formula	space group	method	result
Sc2FeAl3	R-3m, rhombohedral	DFT (r2SCAN)	scandium 3d occupation number per atom 1.9; Sc 3d-band center vs. EF (occupied states) -1.55 eV; iron 3d occupation number per atom 6.7; Fe 3d-band center vs. EF (occupied states) -2.56 eV; aluminum 3p occupation number per atom 2.6; Al 3p-band center vs. EF (occupied states) -3.13 eV
Hg2AsP2Cl	C2/c	DFT (r2SCAN)	shortest P–P distance 2.19 Å; dNN(As–P) 2.33 Å; dNN(Hg–P) 2.45 Å; dNN(Hg–Cl) 3.06 Å
MnIr3Zn2	Cmmm, orthorhombic	DFT (r2SCAN)	electronic density of states N(EF) with SO coupling 0.47 per eV per atom; cohesive energy Ec including the spin-orbit interaction 4.50 eV/atom
TaPd8Al2	Immm, orthorhombic	DFT (r2SCAN)	dNN(Pd–Al) 2.53 Å; dNN(Ta–Pd) 2.68 Å
NaCeTiO4	P4/nmm, tetragonal	r2SCAN+U	average partial charge on sodium by Bader partitioning 0.89 e; average partial charge on cerium by Bader partitioning 2.11 e; average partial charge on titanium by Bader partitioning 2.31 e; average partial charge on oxygen by Bader partitioning -1.33 e
Rb2ZrTiS5	Cmc2_1, orthorhombic	r2SCAN+rVV10 shifted to the HSE06 gap	refractive index in the long-wavelength limit 2.26; electronic contribution to the dielectric constant 5.09; refractive index at 589 nm 2.44; zero-frequency electronic birefringence Δn(0) 0.120; birefringence at a wavelength of 589 nm 0.180; direct absorption edge (α = 1 μm⁻¹) 2.70 eV
ScZrGa	P6_3/mmc, hexagonal	DFT (r2SCAN)	average partial charge on scandium by Bader partitioning 1.34 e; average partial charge on zirconium by Bader partitioning 0.59 e; average partial charge on gallium by Bader partitioning -1.92 e
Ca2Ir2Ge	C2/c	DFT (r2SCAN)	magnitude of the Ge quadrupole coupling constant 56.3 MHz; maximum germanium nuclear quadrupole resonance (NQR) frequency 9.26 MHz
CsRbBeBr4	P21/m	r2SCAN+rVV10 shifted to the HSE06 gap	refractive index in the long-wavelength limit 1.72; electronic contribution to the dielectric constant 2.97; refractive index at 589 nm 1.75; zero-frequency electronic birefringence Δn(0) 0.004; birefringence at a wavelength of 589 nm 0.004; Abbe coefficient 41
C12H17ClFNO	P21	r2SCAN+rVV10	average partial charge on carbon by Bader partitioning 0.12 e; average partial charge on hydrogen by Bader partitioning 0.13 e; average partial charge on oxygen by Bader partitioning -1.19 e; average partial charge on nitrogen by Bader partitioning -1.11 e; average partial charge on chlorine by Bader partitioning -0.77 e; average partial charge on fluorine by Bader partitioning -0.70 e
Ba2BePuS5	Cmc2_1, orthorhombic	r2SCAN+rVV10	electron DOS mass mde 6.9 m0; electron effective density of states (Nc) at room temperature 4.6e+20 cm⁻³; energy separation to the next conduction band of the same spin 0.00 eV; separation between Ec↑ and Ec↓ 1.35 eV; valence-band hole effective mass 2.5 m0; DOS effective mass m*_DOS (holes) 2.2 m0
V4Ga3Al2	C2/m, monoclinic	DFT (r2SCAN)	avg. Bader vol. (V) 12.8 Å3; avg. Bader vol. (Ga) 17.8 Å3; avg. Bader vol. (Al) 12.9 Å3